Compound; Space group; Functional; Shear elastic modulus [GPa]; Elastic modulus [GPa]
Nd2Ni5Rh5; Pmmm, No. 47; DFT (r2SCAN); 79; 205